Relaxed structures from a DFT study of these cases:
- an N vacancy with added H near the interface of Si3N4 on the polar faces of GaN
- an N vacancy near the interface of Si3N4 on the polar faces of GaN

They can include metastable forms and reference structures, such as a clean host or a free molecule. Learned potentials proposed many of the starting structures, and made any amorphous part.

A periodic cell (Ga75H22N145Si50, charge +4), relaxed in HSE06:
292
Lattice="11.4786 0 0 -0.4415 11.4701 0 -0.2932 -0.2245 23.9293" pbc="T T T"
H 7.207 10.286 0.031
N 10.155 1.231 0.438
N 0.021 6.627 0.554
N 9.179 4.401 0.686
N 6.987 1.968 0.824
N 3.833 2.714 0.831
N 0.758 3.559 0.83
N 6.126 4.984 0.758
N 2.16 8.858 0.818
N 10.526 9.626 0.807
N 4.296 11.092 0.772
N 1.678 0.435 0.864
N 3.049 5.772 0.891
N 5.26 8.083 0.903
N 8.302 7.357 0.968
N 7.403 10.4 1.016
Ga 8.736 2.494 1.22
Ga 0.393 1.681 1.341
Ga 1.781 7.032 1.334
Ga 10.133 7.83 1.35
Ga 9.216 10.98 1.28
Ga 6.513 0.275 1.428
Ga 3.372 0.904 1.433
Ga 5.677 3.174 1.381
Ga 2.573 4.075 1.446
Ga 10.949 4.864 1.388
Ga 7.836 5.549 1.44
Ga 4.749 6.262 1.385
Ga 0.839 10.183 1.359
Ga 3.905 9.345 1.471
Ga 6.985 8.62 1.561
N 0.344 1.74 3.336
N 8.787 2.502 3.263
N 10.962 4.819 3.323
N 1.694 7.097 3.342
N 9.203 10.951 3.283
N 6.517 0.201 3.396
N 3.465 0.949 3.399
N 5.638 3.258 3.357
N 2.559 4 3.403
N 7.862 5.541 3.398
N 4.805 6.32 3.373
N 10.089 7.844 3.394
N 3.89 9.373 3.402
N 0.809 10.126 3.353
N 6.985 8.619 3.498
Ga 7 2.002 3.921
Ga 9.215 4.248 3.943
Ga 3.019 5.801 3.944
Ga 8.299 7.32 3.947
Ga 10.526 9.701 3.911
Ga 1.677 0.458 3.956
Ga 10.083 1.246 3.971
Ga 3.888 2.731 4.003
Ga 0.8 3.499 3.977
Ga 6.066 5.018 3.982
Ga -0.019 6.559 3.951
Ga 5.185 8.084 4.022
Ga 2.11 8.869 4
Ga 7.445 10.458 3.97
Ga 4.331 11.164 4.035
N 6.998 2.003 5.921
N 9.225 4.255 5.913
N 6.073 5.025 5.938
N 3.009 5.807 5.936
N 10.518 9.673 5.936
N 7.446 10.457 5.94
N 1.674 0.455 5.954
N 10.088 1.219 5.955
N 3.882 2.742 5.968
N 0.799 3.511 5.95
N -0.052 6.555 5.955
N 5.176 8.101 5.971
N 2.104 8.88 5.967
N 4.332 11.164 5.995
N 8.307 7.346 6.135
Ga 10.132 7.873 6.144
Ga 7.841 5.425 6.479
Ga 6.887 8.732 6.484
Ga 6.536 0.242 6.577
Ga 3.432 0.969 6.596
Ga 0.376 1.732 6.603
Ga 8.756 2.474 6.566
Ga 5.643 3.231 6.564
Ga 2.566 4.024 6.575
Ga 10.974 4.764 6.581
Ga 4.761 6.302 6.573
Ga 1.728 7.093 6.574
Ga 3.859 9.391 6.595
Ga 0.81 10.165 6.612
Ga 9.199 10.93 6.603
Ga 8.255 7.355 8.358
N 8.756 2.513 8.536
N 5.655 3.243 8.53
N 2.569 4.03 8.548
N 7.856 5.527 8.463
N 4.786 6.304 8.539
N 1.715 7.104 8.531
N 6.944 8.678 8.486
N 3.874 9.37 8.549
N 6.548 0.207 8.559
N 3.442 0.97 8.564
N 0.383 1.735 8.592
N 10.983 4.804 8.55
N 0.793 10.147 8.6
N 9.209 10.919 8.578
N 9.998 7.886 8.974
Ga 9.204 4.305 9.117
Ga 6.1 5.014 9.121
Ga 5.202 8.095 9.118
Ga 10.085 1.251 9.184
Ga 6.986 1.997 9.165
Ga 3.885 2.755 9.192
Ga 0.838 3.511 9.234
Ga 3.017 5.797 9.181
Ga 0.012 6.556 9.152
Ga 2.125 8.876 9.22
Ga 7.442 10.425 9.172
Ga 4.315 11.156 9.16
Ga 1.711 0.461 9.263
Ga 10.551 9.783 9.347
H 9.733 7.637 9.929
N 10.074 1.25 11.129
N 7.004 1.994 11.145
N 9.199 4.379 11.053
N 6.114 4.981 11.086
N 3.029 5.8 11.134
N -0.022 6.647 11.089
N 5.247 8.056 11.068
N 4.296 11.101 11.106
N 1.739 0.464 11.245
N 3.884 2.769 11.152
N 0.824 3.551 11.232
N 2.137 8.842 11.187
N 7.471 10.413 11.16
N 10.589 9.83 11.379
Ga 6.469 0.223 11.72
Ga 8.796 2.544 11.7
Ga 10.976 4.875 11.695
Ga 4.795 6.255 11.724
Ga 5.625 3.179 11.792
Ga 1.763 7.039 11.847
Ga 3.9 9.313 11.762
Ga 3.503 0.987 11.857
Ga 0.366 1.733 11.851
Ga 2.603 4.051 11.939
Ga 7.754 5.275 11.886
Ga 6.741 8.861 11.86
Ga 10.595 8.076 11.986
Ga 9.14 11.059 11.966
Ga 1.041 10.205 12.067
H 3.75 1.101 13.434
H 0.218 1.505 13.384
N 6.144 -0.002 13.546
N 8.962 2.967 13.542
N 7.006 8.205 13.548
N 10.844 5.184 13.615
N 8.157 5.776 13.62
N 5.058 6.054 13.594
N 1.405 7.156 13.741
N 10.04 7.797 13.69
N 4.084 8.66 13.732
N 2.945 4.287 13.801
N 9.058 0 13.948
N 5.577 3.11 13.857
H 0.024 4.501 14.045
N 1.604 9.833 13.962
H 6.545 3.353 14.094
Si 9.226 4.56 14.121
H 4.305 9.58 14.145
Si 8.433 7.418 14.173
Si 5.488 7.555 14.22
Si -0.165 6.785 14.348
Si 4.549 4.615 14.377
H 0.478 2.626 14.505
Si 2.407 8.349 14.509
H 9.361 10.995 14.525
Si 5.609 1.319 14.604
Si 6.987 11.199 14.648
Si 8.859 1.738 14.733
N 0.565 3.398 15.166
N 7.277 1.387 15.276
Si 2.188 3.905 15.293
Si 0.915 10.603 15.269
N 1.535 0.807 15.503
N 10.689 10.639 15.67
N 3.394 2.737 15.831
N 9.223 4.314 15.77
N 4.672 0.452 15.894
N 10.124 1.833 15.905
N 5.714 7.643 15.902
N 8.479 7.846 15.852
N 6.606 10.162 15.913
N -0.379 6.762 16.049
N 4.714 4.827 16.089
Si 10.641 3.446 16.211
N 2.826 8.035 16.166
Si -0.082 0.794 16.297
Si 3.034 1.18 16.283
H 9.045 5.079 16.408
N 1.957 5.256 16.405
Si 7.053 8.585 16.462
Si 9.813 7.571 16.929
Si 4.394 7.921 16.915
N 1.3 10.008 16.886
Si 5.287 10.859 16.934
Si 4.546 3.335 16.996
H 6.441 2.058 17.088
Si 3.454 5.391 17.215
Si 0.511 5.728 17.202
Si -0.354 10.185 17.303
N 4.258 9.569 17.515
N 11.089 4.203 17.639
Si 2.524 9.16 17.617
N 5.693 2.342 17.72
N 2.592 1.361 17.916
H 6.82 6.039 17.853
N 10.307 8.905 17.939
N -0.132 0.303 18
N 9.405 6.415 18.1
N 4.078 6.694 18.102
N 6.848 0.11 18.171
N 3.503 3.997 18.198
N 7.093 8.762 18.158
H 2.063 0.614 18.34
N 0.609 6.744 18.604
H 8.716 2.145 18.76
Si 7.933 5.98 18.817
Si 2.685 2.724 18.945
Si 7.375 10.359 18.89
N 9.666 2.201 19.112
Si 10.07 3.88 19.082
Si 5.895 1.269 19.164
N 2.119 8.843 19.334
Si 10.374 0.676 19.423
N 8.369 4.418 19.356
Si 10.572 6.506 19.397
N 8.987 10.667 19.492
Si 10.112 9.293 19.648
Si 6.509 8.117 19.731
Si 4.288 6.27 19.837
N 4.985 -0.088 19.952
N 1.323 3.03 19.976
Si 1.613 7.264 19.953
N 3.851 2.27 20.094
N 10.944 4.974 20.094
N 5.436 4.893 20.18
N 2.575 5.858 20.274
N 7.502 6.853 20.26
N 9.893 7.771 20.326
N 4.9 7.92 20.27
N 6.651 9.744 20.323
N 6.414 2.467 20.37
Si 7.118 4.034 20.445
N 2.146 0.317 20.493
Si 1.145 4.656 20.624
N -0.019 9.885 20.585
Si 1.724 10.062 20.577
Si 3.781 0.717 20.795
Si 4.908 3.351 20.758
Si 4.787 9.728 20.806
N 10.998 0.93 21.135
Si 1.139 1.594 21.051
H -0.377 10.695 21.105
Si 8.691 7.37 21.482
H 0.156 8.223 21.504
N 0.698 7.361 21.555
N 3.143 9.882 21.669
Si 7.266 10.085 21.923
N 8.374 0.273 22.142
N 7.362 4.299 22.18
N 0.781 4.828 22.333
N 8.199 8.733 22.348
H 7.56 0.836 22.408
N 4.515 3.627 22.411
N 9.544 6.024 22.373
N 5.534 10.138 22.407
N 4.075 0.934 22.47
Si 9.807 1.254 22.486
N 1.675 2.294 22.538
N 10.119 3.028 22.523
H 5.481 6.122 22.564
Si -0.17 6.229 22.636
Si 8.968 4.391 22.831
Si 5.782 4.721 22.925
Si 4.053 10.825 22.946
Si 3.424 2.401 23.035
Si 0.378 3.345 23.033
H 1.926 8.636 23.727
H 10.151 9.359 23.716
H 5.02 7.924 23.814
H 7.968 7.305 23.885

A periodic cell (Ga75H22N145Si50, charge +3, net moment 1 μB), relaxed in HSE06:
292
Lattice="11.4786 0 0 -0.4415 11.4701 0 -0.2932 -0.2245 23.9293" pbc="T T T"
H 7.24 10.286 0.034
N 10.158 1.23 0.446
N 0.027 6.63 0.545
N 9.182 4.404 0.69
N 6.992 1.966 0.829
N 3.838 2.714 0.84
N 0.76 3.565 0.838
N 6.128 4.982 0.766
N 2.164 8.858 0.842
N 10.535 9.634 0.799
N 4.302 11.089 0.78
N 1.683 0.433 0.871
N 3.053 5.777 0.9
N 8.304 7.357 0.943
N 5.266 8.08 0.912
N 7.415 10.399 1.021
Ga 8.739 2.499 1.244
Ga 9.228 10.972 1.313
Ga 6.527 0.269 1.445
Ga 0.399 1.682 1.355
Ga 5.687 3.174 1.405
Ga 10.951 4.875 1.412
Ga 4.753 6.263 1.413
Ga 1.777 7.032 1.363
Ga 10.133 7.839 1.352
Ga 0.838 10.182 1.39
Ga 3.376 0.902 1.45
Ga 2.579 4.08 1.462
Ga 7.843 5.56 1.457
Ga 3.914 9.339 1.493
Ga 6.998 8.613 1.573
N 0.35 1.744 3.342
N 8.795 2.507 3.276
N 10.965 4.835 3.343
N 10.101 7.847 3.331
N 9.216 10.939 3.306
N 6.53 0.195 3.409
N 3.474 0.949 3.409
N 5.65 3.263 3.375
N 2.566 4 3.413
N 7.873 5.551 3.393
N 4.814 6.319 3.396
N 1.687 7.093 3.362
N 3.906 9.366 3.42
N 0.81 10.123 3.373
N 7.002 8.612 3.488
Ga 7.01 1.998 3.938
Ga 1.68 0.455 3.967
Ga 10.089 1.24 3.981
Ga 3.897 2.734 4.016
Ga 0.8 3.51 3.986
Ga 9.212 4.265 3.968
Ga 6.096 5.029 4.009
Ga 3.02 5.806 3.962
Ga -0.052 6.6 4.007
Ga 8.349 7.334 4.013
Ga 5.22 8.085 4.049
Ga 2.118 8.864 4.014
Ga 10.527 9.652 3.965
Ga 7.454 10.434 3.996
Ga 4.34 11.159 4.048
N 7.004 1.99 5.931
N 9.214 4.274 5.942
N 3.017 5.807 5.948
N 10.526 9.652 5.948
N 1.685 0.46 5.959
N 10.09 1.226 5.96
N 3.897 2.744 5.979
N 0.805 3.513 5.956
N 6.108 5.032 5.97
N -0.068 6.583 5.977
N 8.339 7.346 6
N 5.219 8.098 6.003
N 2.125 8.877 5.978
N 7.451 10.421 5.97
N 4.34 11.161 6.004
Ga 7.875 5.532 6.522
Ga 6.983 8.643 6.533
Ga 6.551 0.218 6.58
Ga 3.441 0.968 6.602
Ga 0.379 1.733 6.602
Ga 8.758 2.488 6.566
Ga 5.665 3.237 6.571
Ga 2.574 4.024 6.578
Ga 10.981 4.784 6.576
Ga 4.774 6.299 6.58
Ga 1.717 7.087 6.577
Ga 10.12 7.885 6.561
Ga 3.885 9.379 6.598
Ga 0.811 10.16 6.6
Ga 9.213 10.92 6.591
N 8.753 2.502 8.539
N 5.662 3.238 8.541
N 7.872 5.559 8.523
N 4.782 6.292 8.548
N 1.711 7.091 8.541
N 6.987 8.635 8.549
N 6.545 0.197 8.563
N 3.444 0.967 8.573
N 0.387 1.73 8.593
N 2.575 4.021 8.553
N 10.989 4.793 8.551
N 10.104 7.91 8.597
N 3.888 9.36 8.555
N 0.81 10.15 8.595
N 9.209 10.917 8.574
Ga 8.323 7.354 8.864
Ga 9.213 4.289 9.103
Ga 6.1 5.011 9.127
Ga -0.045 6.588 9.112
Ga 5.209 8.08 9.118
Ga 10.089 1.24 9.173
Ga 6.987 1.984 9.168
Ga 3.89 2.75 9.195
Ga 0.84 3.509 9.22
Ga 3.006 5.795 9.18
Ga 2.129 8.864 9.202
Ga 7.444 10.422 9.166
Ga 4.315 11.148 9.159
Ga 1.708 0.45 9.26
Ga 10.544 9.714 9.257
N 9.199 4.361 11.046
N 10.065 1.254 11.123
N 6.12 4.984 11.097
N 3.002 5.801 11.139
N -0.07 6.632 11.062
N 5.249 8.038 11.072
N 4.282 11.092 11.108
N 6.995 1.971 11.152
N 3.888 2.761 11.161
N 0.828 3.532 11.232
N 2.14 8.831 11.177
N 7.445 10.397 11.157
N 1.719 0.436 11.254
N 10.547 9.776 11.345
Ga 10.974 4.849 11.643
Ga 6.459 0.185 11.719
Ga 8.774 2.549 11.688
Ga 4.779 6.246 11.714
Ga 10.263 7.961 11.717
Ga 3.916 9.297 11.743
Ga 0.357 1.717 11.845
Ga 5.641 3.186 11.785
Ga 7.808 5.439 11.763
Ga 1.709 7.053 11.815
Ga 6.873 8.711 11.755
Ga 3.49 0.971 11.854
Ga 2.603 4.047 11.928
Ga 9.118 11.049 11.891
Ga 0.986 10.144 12.02
H 3.752 1.108 13.439
H 0.2 1.506 13.383
N 6.113 0.001 13.55
N 8.955 2.971 13.533
N 10.829 5.212 13.582
N 8.187 5.809 13.576
N 5.047 6.071 13.597
N 6.986 8.239 13.56
N 1.426 7.133 13.738
N 10.033 7.853 13.666
N 4.069 8.674 13.732
N 2.943 4.289 13.797
N 9.03 0.01 13.928
N 5.568 3.12 13.859
H 0.011 4.525 14.018
H 10.234 8.788 14.039
N 1.558 9.8 13.956
H 6.536 3.358 14.096
Si 9.211 4.564 14.087
H 4.292 9.603 14.124
Si 8.353 7.401 14.188
Si 5.469 7.581 14.208
Si -0.114 6.747 14.333
Si 4.544 4.626 14.369
H 0.46 2.643 14.466
Si 2.406 8.347 14.5
H 9.333 11.023 14.502
Si 5.584 1.326 14.589
Si 6.963 11.206 14.635
Si 8.838 1.74 14.714
N 0.548 3.414 15.13
N 7.259 1.395 15.268
Si 2.18 3.905 15.277
Si 0.92 10.6 15.264
N 1.519 0.804 15.502
N 9.22 4.33 15.74
N 10.684 10.614 15.653
N 3.373 2.736 15.832
N 8.482 7.872 15.843
N 4.655 0.455 15.896
N 10.112 1.832 15.886
N 5.71 7.649 15.897
N 6.598 10.176 15.914
N -0.386 6.771 16.026
N 4.701 4.827 16.085
Si 10.629 3.448 16.183
N 2.819 8.034 16.164
Si -0.103 0.784 16.279
Si 3.02 1.179 16.285
H 9.049 5.091 16.386
N 1.946 5.255 16.396
Si 7.038 8.603 16.459
Si 9.809 7.571 16.93
Si 4.388 7.92 16.912
N 1.299 10.012 16.886
Si 5.275 10.868 16.933
Si 4.532 3.334 16.989
H 6.426 2.059 17.083
Si 3.443 5.39 17.21
Si 0.503 5.724 17.193
Si -0.354 10.182 17.301
N 4.253 9.569 17.513
N 11.074 4.2 17.617
Si 2.521 9.159 17.616
N 5.679 2.344 17.717
H 6.818 6.037 17.841
N 2.578 1.359 17.917
N 10.302 8.904 17.933
N -0.15 0.298 17.982
N 9.4 6.41 18.088
N 4.07 6.693 18.098
N 6.837 0.116 18.172
N 3.489 3.996 18.193
N 7.09 8.766 18.154
H 2.063 0.608 18.35
N 0.601 6.745 18.59
H 8.701 2.142 18.784
Si 7.926 5.976 18.811
Si 2.681 2.721 18.947
Si 7.365 10.364 18.888
N 9.662 2.198 19.101
Si 10.063 3.876 19.069
Si 5.879 1.275 19.165
N 8.363 4.416 19.349
N 2.111 8.841 19.33
Si 10.369 0.675 19.423
Si 10.569 6.501 19.391
N 8.98 10.667 19.487
Si 10.104 9.291 19.647
Si 6.505 8.118 19.731
Si 4.284 6.268 19.834
N 4.976 -0.089 19.95
Si 1.606 7.261 19.948
N 1.322 3.026 19.978
N 3.858 2.264 20.085
N 10.943 4.966 20.076
N 5.43 4.892 20.172
N 7.499 6.851 20.25
N 2.568 5.856 20.265
N 9.888 7.766 20.313
N 4.896 7.918 20.265
N 6.644 9.747 20.319
N 6.412 2.469 20.367
Si 7.116 4.036 20.45
N 2.141 0.317 20.495
Si 1.14 4.651 20.625
N -0.025 9.886 20.576
Si 1.721 10.061 20.578
Si 3.776 0.714 20.802
Si 4.905 3.351 20.761
Si 4.781 9.73 20.807
N 10.994 0.927 21.133
Si 1.134 1.593 21.06
H -0.383 10.697 21.096
N 0.692 7.355 21.543
Si 8.691 7.364 21.479
H 0.148 8.216 21.495
N 3.138 9.883 21.667
Si 7.262 10.086 21.923
N 8.371 0.273 22.147
N 7.362 4.299 22.181
N 0.777 4.825 22.328
N 8.199 8.735 22.325
N 4.513 3.624 22.411
N 9.547 6.019 22.361
N 5.529 10.139 22.402
H 7.564 0.825 22.452
N 4.073 0.932 22.473
Si 9.805 1.251 22.506
N 1.674 2.294 22.543
N 10.12 3.026 22.525
H 5.48 6.112 22.563
Si -0.168 6.228 22.648
Si 8.969 4.39 22.842
Si 5.781 4.717 22.942
Si 3.425 2.398 23.048
Si 0.377 3.346 23.044
Si 4.053 10.823 22.959
H 10.172 9.39 23.709
H 5.019 7.912 23.824
H 1.928 8.636 23.751
H 7.957 7.293 23.863

A periodic cell (Ga75H21N146Si50), relaxed in r2SCAN:
292
Lattice="11.4786 0 0 -0.4415 11.4701 0 -0.2932 -0.2245 23.9293" pbc="T T T"
H 7.211 10.295 0.024
N 10.162 1.224 0.446
N 0.033 6.615 0.549
N 9.184 4.392 0.69
N 1.688 0.418 0.832
N 6.991 1.95 0.799
N 0.766 3.553 0.842
N 6.133 4.964 0.779
N 2.168 8.84 0.825
N 10.536 9.62 0.777
N 4.301 11.082 0.79
N 3.841 2.701 0.853
N 3.06 5.753 0.863
N 8.298 7.336 0.926
N 5.257 8.061 0.89
N 7.41 10.391 1.009
Ga 8.735 2.483 1.259
Ga 10.131 7.822 1.342
Ga 9.227 10.956 1.309
Ga 0.405 1.662 1.36
Ga 5.693 3.153 1.423
Ga 10.95 4.853 1.424
Ga 4.75 6.244 1.423
Ga 1.79 7.011 1.361
Ga 0.841 10.167 1.377
Ga 6.526 0.262 1.461
Ga 3.369 0.887 1.464
Ga 2.584 4.069 1.479
Ga 7.845 5.54 1.468
Ga 6.991 8.598 1.548
Ga 3.915 9.325 1.492
N 0.353 1.711 3.334
N 8.79 2.473 3.273
N 10.964 4.792 3.339
N 1.698 7.06 3.341
N 10.1 7.811 3.301
N 0.813 10.097 3.349
N 9.213 10.912 3.287
N 6.524 0.174 3.41
N 3.468 0.92 3.413
N 5.649 3.227 3.382
N 2.568 3.972 3.419
N 7.869 5.511 3.382
N 4.812 6.288 3.39
N 3.907 9.341 3.41
N 6.99 8.587 3.45
Ga 1.675 0.421 3.993
Ga 10.09 1.208 3.992
Ga 7.01 1.967 3.98
Ga 3.897 2.701 4.046
Ga 0.802 3.471 4.007
Ga 9.207 4.231 3.987
Ga 6.095 4.997 4.027
Ga 3.022 5.776 3.991
Ga -0.046 6.562 3.992
Ga 8.334 7.302 3.995
Ga 2.119 8.834 4.012
Ga 10.526 9.618 3.954
Ga 7.448 10.4 3.999
Ga 5.221 8.057 4.06
Ga 4.337 11.13 4.07
N 9.21 4.223 5.937
N -0.05 6.518 5.926
N 8.307 7.293 5.924
N 10.517 9.6 5.905
N 7.44 10.378 5.946
N 1.678 0.418 5.963
N 10.092 1.184 5.953
N 7.005 1.948 5.953
N 3.895 2.696 5.999
N 0.809 3.454 5.963
N 6.102 4.985 5.966
N 3.021 5.76 5.953
N 5.211 8.06 5.995
N 2.126 8.836 5.956
N 4.334 11.124 6.017
Ga 10.09 7.803 6.509
Ga 6.555 0.167 6.619
Ga 3.428 0.919 6.649
Ga 8.766 2.441 6.611
Ga 5.666 3.199 6.613
Ga 2.57 3.98 6.614
Ga 10.979 4.735 6.581
Ga 7.875 5.5 6.553
Ga 4.781 6.26 6.605
Ga 1.714 7.049 6.581
Ga 6.992 8.593 6.564
Ga 3.879 9.334 6.625
Ga 0.796 10.104 6.602
Ga 9.207 10.867 6.589
Ga 0.371 1.679 6.651
N 10.081 7.753 8.405
N 10.996 4.712 8.533
N 7.865 5.487 8.49
N 1.728 7.052 8.525
N 6.982 8.598 8.51
N 9.207 10.856 8.529
N 6.545 0.149 8.586
N 3.416 0.911 8.614
N 0.377 1.662 8.639
N 8.77 2.43 8.574
N 5.655 3.185 8.57
N 2.569 3.973 8.577
N 4.789 6.245 8.554
N 3.871 9.319 8.57
N 0.796 10.092 8.554
Ga 8.308 7.29 9.042
Ga 9.209 4.245 9.133
Ga -0.045 6.526 9.066
Ga 5.223 8.047 9.136
Ga 6.995 1.935 9.212
Ga 3.881 2.697 9.237
Ga 6.123 4.969 9.172
Ga 3.012 5.761 9.203
Ga 2.098 8.832 9.239
Ga 10.509 9.555 9.221
Ga 7.466 10.361 9.209
Ga 4.313 11.101 9.197
Ga 1.671 0.35 9.325
Ga 10.081 1.129 9.251
Ga 0.827 3.453 9.264
N -0.048 6.629 11.003
N 8.357 7.37 10.972
N 9.217 4.306 11.064
N 6.166 4.968 11.131
N 5.243 8.024 11.076
Ga 10.161 8.119 11.147
N 4.283 11.068 11.141
N 10.061 1.111 11.219
N 7.004 1.94 11.185
N 3.883 2.711 11.197
N 3.014 5.777 11.154
N 2.116 8.831 11.216
N 7.457 10.377 11.195
N 1.659 0.312 11.339
N 0.816 3.497 11.272
Ga 6.484 0.135 11.744
Ga 8.793 2.526 11.734
Ga 10.966 4.889 11.651
Ga 7.92 5.638 11.702
Ga 4.811 6.233 11.713
Ga 7.008 8.565 11.666
Ga 5.667 3.196 11.783
Ga 1.678 7.036 11.8
Ga 3.926 9.257 11.751
Ga 3.463 0.908 11.892
Ga 0.339 1.664 11.9
Ga 2.603 4.027 11.938
Ga 9.105 10.895 12.125
Ga 0.913 10.002 12.257
N 10.401 9.253 12.647
H 0.209 1.539 13.446
H 3.749 1.109 13.471
N 6.114 0.04 13.584
N 8.952 3.024 13.578
N 10.824 5.333 13.585
N 8.214 5.931 13.609
N 5.067 6.118 13.612
N 7.003 8.36 13.58
N 1.454 7.198 13.735
N 10.105 8.158 13.709
N 2.967 4.313 13.808
N 4.107 8.693 13.758
N 5.575 3.155 13.874
N 9.014 0.054 14.039
H 0.04 4.701 14.021
H 6.553 3.39 14.087
Si 9.198 4.665 14.087
Si 8.449 7.581 14.123
H 4.324 9.639 14.112
N 1.686 9.859 14.082
Si 5.54 7.633 14.2
Si -0.156 6.976 14.258
H 0.437 2.726 14.422
Si 4.574 4.675 14.367
Si 2.46 8.363 14.526
Si 5.579 1.367 14.599
H 9.317 11.04 14.597
Si 6.949 11.239 14.68
Si 8.821 1.793 14.761
N 0.553 3.459 15.13
N 7.237 1.441 15.323
Si 2.185 3.936 15.271
Si 0.935 10.633 15.327
N 1.526 0.846 15.542
N 9.226 4.393 15.749
N 10.699 10.671 15.718
N 4.655 0.479 15.934
N 10.105 1.884 15.938
N 3.376 2.765 15.86
N 5.723 7.675 15.916
N 8.495 7.93 15.852
N -0.369 6.853 16.006
N 6.587 10.208 15.96
N 4.721 4.856 16.1
Si 10.63 3.507 16.17
N 2.835 8.051 16.207
Si -0.098 0.84 16.31
Si 3.03 1.208 16.306
H 9.078 5.175 16.374
N 1.965 5.286 16.402
Si 7.055 8.624 16.459
Si 9.823 7.637 16.904
Si 4.41 7.942 16.928
Si 4.547 3.366 16.998
N 1.316 10.064 16.961
Si 5.271 10.888 16.952
H 6.427 2.085 17.081
Si 3.458 5.418 17.215
Si 0.512 5.79 17.152
Si -0.343 10.234 17.345
N 11.088 4.244 17.614
Si 2.535 9.177 17.642
N 4.27 9.589 17.564
N 5.7 2.383 17.74
H 6.824 6.066 17.835
N -0.136 0.353 18.033
N 2.607 1.377 17.951
N 10.319 8.947 17.968
N 9.409 6.468 18.08
N 4.091 6.71 18.121
N 6.866 0.143 18.196
N 3.5 4.025 18.21
N 7.106 8.785 18.17
H 2.073 0.63 18.368
N 0.618 6.773 18.593
H 8.74 2.164 18.693
Si 7.94 6.013 18.791
Si 7.383 10.38 18.902
Si 2.682 2.754 18.955
N 9.651 2.23 19.14
Si 10.073 3.907 19.056
Si 5.923 1.294 19.171
N 8.365 4.448 19.335
Si 10.367 0.708 19.444
Si 10.578 6.533 19.372
N 2.126 8.854 19.367
N 8.988 10.692 19.526
Si 6.514 8.138 19.735
Si 10.118 9.313 19.672
Si 4.29 6.286 19.844
N 4.986 -0.053 19.965
N 1.302 3.038 19.976
Si 1.615 7.276 19.962
N 3.822 2.316 20.138
N 10.94 4.998 20.078
N 5.437 4.913 20.184
N 2.575 5.868 20.284
N 7.51 6.87 20.251
N 9.908 7.781 20.329
N 4.908 7.933 20.292
N 6.648 9.766 20.332
N 6.414 2.491 20.382
Si 7.124 4.061 20.443
N 2.153 0.326 20.519
Si 1.131 4.662 20.624
N -0.017 9.898 20.625
Si 1.73 10.071 20.608
Si 3.785 0.753 20.809
Si 4.908 3.378 20.776
Si 4.79 9.746 20.82
Si 1.14 1.605 21.065
H -0.372 10.718 21.135
N 10.999 0.944 21.151
Si 8.703 7.376 21.481
H 0.173 8.236 21.542
N 0.711 7.37 21.579
N 3.147 9.881 21.695
Si 7.269 10.103 21.932
N 8.368 0.294 22.154
N 7.37 4.312 22.183
N 0.778 4.83 22.33
N 8.214 8.753 22.327
N 4.524 3.64 22.431
N 9.551 6.028 22.37
N 5.539 10.155 22.419
H 7.57 0.829 22.518
N 4.088 0.943 22.485
Si 9.809 1.263 22.514
N 1.687 2.305 22.546
N 10.129 3.037 22.527
H 5.501 6.12 22.59
Si -0.16 6.235 22.66
Si 8.974 4.395 22.847
Si 5.793 4.721 22.962
Si 4.057 10.83 22.974
Si 3.435 2.406 23.062
Si 0.389 3.351 23.052
H 1.937 8.613 23.732
H 10.167 9.379 23.685
H 7.948 7.249 23.844
H 4.994 7.882 23.799
